Calculated properties

With HSE03, we obtain for the (10-10) surface plane of ScCo$_2$ (space group No. 194) (12.4 Å thick film) a net spin moment of 0.91 μB/atom.